Calculated properties

Q: What does HSE06 with spin–orbit coupling give for holes in Ag3PO4 (space group I-42m)?
A: The Seebeck coefficient at 600 K (doping 1e+18 per cm³) is 750 μV/K, the Seebeck coefficient at 600 K (doping 1e+19 per cm³) is 552 μV/K, the Seebeck coefficient at 600 K (doping 1e+20 per cm³) is 355 μV/K and the Seebeck coefficient at 600 K (doping 1e+21 per cm³) is 168 μV/K.

Task: estimate the HSE06 with spin–orbit coupling result for electron transport in InAlN2 (space group I-42d, #122).
Answer: Seebeck coefficient at 600 K (doping 1e+18 per cm³) -391 μV/K, Seebeck coefficient at 600 K (doping 1e+19 per cm³) -203 μV/K and Seebeck coefficient at 600 K (doping 1e+20 per cm³) -66 μV/K

Task: estimate the r2SCAN with spin–orbit coupling result for free holes in Sr4SeS3 (space group P4/mmm, #123).
Answer: Seebeck coefficient at 600 K (doping 1e+18 per cm³) 592 μV/K, Seebeck coefficient at 600 K (doping 1e+19 per cm³) 395 μV/K, Seebeck coefficient at 600 K (doping 1e+20 per cm³) 210 μV/K and Seebeck coefficient at 600 K (doping 1e+21 per cm³) 89 μV/K

Task: estimate the r2SCAN with spin–orbit coupling result for electron transport in ZnAl2SeS3 (space group P1, #1).
Answer: Seebeck coefficient at 600 K (doping 1e+18 per cm³) -521 μV/K, Seebeck coefficient at 600 K (doping 1e+19 per cm³) -328 μV/K, Seebeck coefficient at 600 K (doping 1e+20 per cm³) -173 μV/K and Seebeck coefficient at 600 K (doping 1e+21 per cm³) -70 μV/K

Q: What does HSE06 with spin–orbit coupling give for electron transport in Ba2HfO4 (space group Pbam, #55)?
A: The Seebeck coefficient at 600 K (doping 1e+18 per cm³) is -527 μV/K, the Seebeck coefficient at 600 K (doping 1e+19 per cm³) is -330 μV/K, the Seebeck coefficient at 600 K (doping 1e+20 per cm³) is -149 μV/K and the Seebeck coefficient at 600 K (doping 1e+21 per cm³) is -46 μV/K.

Task: estimate the HSE06 with spin–orbit coupling result for electron transport in SnSe3 (space group P2_1/m, #11).
Answer: Seebeck coefficient at 600 K (doping 1e+18 per cm³) 20 μV/K, Seebeck coefficient at 600 K (doping 1e+19 per cm³) 19 μV/K, Seebeck coefficient at 600 K (doping 1e+20 per cm³) 13 μV/K and Seebeck coefficient at 600 K (doping 1e+21 per cm³) -53 μV/K

Q: What does HSE06 with spin–orbit coupling give for free holes in NaCl-type ScP?
A: The Seebeck coefficient at 600 K (doping 1e+18 per cm³) is -9 μV/K, the Seebeck coefficient at 600 K (doping 1e+19 per cm³) is -9 μV/K, the Seebeck coefficient at 600 K (doping 1e+20 per cm³) is -8 μV/K and the Seebeck coefficient at 600 K (doping 1e+21 per cm³) is 4 μV/K.

Task: estimate the HSE06 with spin–orbit coupling result for free holes in Ba5Bi2O2 (space group C2/m, #12).
Answer: Seebeck coefficient at 600 K (doping 1e+18 per cm³) 688 μV/K, Seebeck coefficient at 600 K (doping 1e+19 per cm³) 490 μV/K, Seebeck coefficient at 600 K (doping 1e+20 per cm³) 295 μV/K and Seebeck coefficient at 600 K (doping 1e+21 per cm³) 109 μV/K

Task: estimate the HSE06 with spin–orbit coupling result for free holes in ScBr3 (space group R-3, #148).
Answer: Seebeck coefficient at 600 K (doping 1e+18 per cm³) 679 μV/K, Seebeck coefficient at 600 K (doping 1e+19 per cm³) 481 μV/K, Seebeck coefficient at 600 K (doping 1e+20 per cm³) 288 μV/K and Seebeck coefficient at 600 K (doping 1e+21 per cm³) 117 μV/K

Q: What does HSE06 with spin–orbit coupling give for electrons in CdZr4(PO4)6 (space group R-3) (remark: The electrons are so heavy that they may hop rather than move in bands, which the calculation assumes)?
A: The Seebeck coefficient at 600 K (doping 1e+18 per cm³) is -725 μV/K, the Seebeck coefficient at 600 K (doping 1e+19 per cm³) is -527 μV/K, the Seebeck coefficient at 600 K (doping 1e+20 per cm³) is -327 μV/K and the Seebeck coefficient at 600 K (doping 1e+21 per cm³) is -109 μV/K.

Q: What does HSE06 with spin–orbit coupling give for holes in Ag2CdSiTe4 (space group I-42m)?
A: The Seebeck coefficient at 600 K (doping 1e+18 per cm³) is 540 μV/K, the Seebeck coefficient at 600 K (doping 1e+19 per cm³) is 348 μV/K, the Seebeck coefficient at 600 K (doping 1e+20 per cm³) is 184 μV/K and the Seebeck coefficient at 600 K (doping 1e+21 per cm³) is 84 μV/K.

Task: estimate the r2SCAN with spin–orbit coupling result for electron transport in Ca2ScTaO6 (space group P2_1/c, #14).
Answer: Seebeck coefficient at 600 K (doping 1e+18 per cm³) -660 μV/K, Seebeck coefficient at 600 K (doping 1e+19 per cm³) -464 μV/K, Seebeck coefficient at 600 K (doping 1e+20 per cm³) -282 μV/K and Seebeck coefficient at 600 K (doping 1e+21 per cm³) -142 μV/K

Q: What does HSE06 with spin–orbit coupling give for free holes in BaSrCu2S2F2 (space group P4mm, #99)?
A: The Seebeck coefficient at 600 K (doping 1e+18 per cm³) is 701 μV/K, the Seebeck coefficient at 600 K (doping 1e+19 per cm³) is 502 μV/K, the Seebeck coefficient at 600 K (doping 1e+20 per cm³) is 304 μV/K and the Seebeck coefficient at 600 K (doping 1e+21 per cm³) is 110 μV/K.

Task: estimate the r2SCAN with spin–orbit coupling result for free holes in BaSrMg2F8 (space group I-4, #82) (remark: The holes are so heavy that they may hop rather than move in bands, which the calculation assumes).
Answer: Seebeck coefficient at 600 K (doping 1e+18 per cm³) 863 μV/K, Seebeck coefficient at 600 K (doping 1e+19 per cm³) 665 μV/K, Seebeck coefficient at 600 K (doping 1e+20 per cm³) 467 μV/K and Seebeck coefficient at 600 K (doping 1e+21 per cm³) 270 μV/K

Task: estimate the HSE06 with spin–orbit coupling result for electron transport in Tl2Sr(SeO4)2 (space group R-3m, #166).
Answer: Seebeck coefficient at 600 K (doping 1e+18 per cm³) -629 μV/K, Seebeck coefficient at 600 K (doping 1e+19 per cm³) -431 μV/K, Seebeck coefficient at 600 K (doping 1e+20 per cm³) -241 μV/K and Seebeck coefficient at 600 K (doping 1e+21 per cm³) -110 μV/K

Q: What does HSE06 with spin–orbit coupling give for electron transport in olivine-type LiMgAsO4?
A: The Seebeck coefficient at 600 K (doping 1e+18 per cm³) is -493 μV/K, the Seebeck coefficient at 600 K (doping 1e+19 per cm³) is -298 μV/K and the Seebeck coefficient at 600 K (doping 1e+20 per cm³) is -125 μV/K.